| Formula | Symmetry | System | Functional | Remark | Result |
|---|---|---|---|---|---|
| zinc-blende SiGe | F-43m | Sn-vacancy pair (Sn<sub>Ge</sub>–V<sub>Si</sub>), an ordered alloy, charge -1, spin 1/2, about Cs symmetry, nucleus: Si with 4 Ge at 2.39 to 2.40 Å, 7.14 Å from the atom with the most spin, mean of 2 alike | HSE06 | sensitive to the k-mesh | ∫(ρ↑ − ρ↓) dV over the atom's Voronoi cell 0.012 electrons; s-orbital spin population in the atom's PAW sphere 0.001 electrons; PAW-sphere p spin population of the atom 0.005 electrons |
| diamond cubic elemental silicon | Fd-3m | Au-Ga pair (Au<sub>Si</sub>–Ga<sub>Si</sub>), charge +1, spin 1/2, about Cs symmetry, nucleus: Si with 3 Si at 2.34 to 2.36 Å and 1 Au at 2.42 Å, with the most spin | r2SCAN on HSE06 geometries | - | ∫(ρ↑ − ρ↓) dV over the atom's Voronoi cell 0.203 electrons |
| MgO | Fm-3m | Co on Mg's site, charge 0, spin 3/2, about D2h symmetry, nucleus: Co with 6 O at 2.12 to 2.13 Å, part of the defect and with the most spin | HSE06 | - | ∫(ρ↑ − ρ↓) dV over the atom's Voronoi cell 2.720 electrons; s-orbital spin population in the atom's PAW sphere 0.006 electrons; PAW-sphere p spin population of the atom 0.009 electrons; atomic d spin population ρ<sub>d</sub> (PAW sphere) 2.695 electrons |
| wurtzite zinc monoxide | P6<sub>3</sub>mc | Cu-S pair (Cu<sub>Zn</sub>–S<sub>O</sub>), charge 0, spin 1/2, about Cs symmetry, nucleus: O with 4 Zn at 1.97 to 1.98 Å, 5.4 Å from the atom with the most spin | r2SCAN on HSE06 geometries | - | ∫(ρ↑ − ρ↓) dV over the atom's Voronoi cell 0.011 electrons |